Simulation summary

| formula | symmetry | system | method | remark | result |
|---|---|---|---|---|---|
| Ge2Sc2Se2Te3 | Cm | (010) surface, 8.5 Å film | hybrid DFT (HSE06) | - | ionization energy 5.15 eV |
| YAlO₃ | R3̄c | - | DFT (PBE) | - | highest zone-centre vibration of the computed cell 738.6 cm⁻¹ |
| HgS | P6₃mc | +0.75% biaxial strain in the (0001) plane | DFT (PBEsol) | - | calculated gap between filled and empty levels 0.000 eV |
| beta-Ag₂Te | P2₁/c | (001) surface plane, film thickness 7.7 Å | r2SCAN+D3(BJ) | - | electron affinity 3.91 eV |
| W4GeSi7 | Amm2 | neutral Si vacancy (site 4 of 5), 36-atom cell | DFT (r2SCAN) | - | density of states within about 0.4 eV of the Fermi level 0.287 states/eV per atom |
| SiO₂ | P1 | V_Si[0] (site 3 of 4), 24-atom simulation cell, Si-rich chemical potentials | revPBE | doubtful: it includes the strain energy of another functional's geometry | formation energy 13.12 eV |
| NbVO5 | Cm | - | hybrid DFT (HSE06) | - | calculated smallest direct gap 3.456 eV |
| Sn₅Ge₂Si₅ | Pmm2 | As_Si (site 4 of 5), 1 out of 10 | DFT (PBEsol) | - | lattice constant a 4.230 Å; lattice constant b 4.213 Å; lattice constant c 17.72 Å; mean distance from the doped site to its 4 nearest neighbours 2.590 Å; change in volume per atom 0.997 % |
| GeC | P6₃/mmc | ultrathin sheet, 2 ML | rev-vdW-DF2 | - | mean distance to the nearest neighbour 1.865 Å; height between the outermost atoms 3.631 Å; mean spacing of the layers 3.608 Å |
| MgCdTe₂ | P3m1 | - | DFT (PBE) | - | calculated smallest direct gap 1.489 eV |
| B1 TaC | - | (110) surface plane, film thickness 7.9 Å | DFT-LDA | - | density of states within about 0.2 eV of the Fermi level 0.435 states/eV per atom |
| Si₃Ge₂Sn | P3m1 | - | DFT (PBEsol) | doubtful | shear modulus (Hill average) 44.08 GPa; Young's modulus (Hill average) 109.8 GPa; elastic constant C11 132.8 GPa; elastic constant C12 46.48 GPa; elastic constant C13 33.51 GPa; elastic constant C33 154.4 GPa |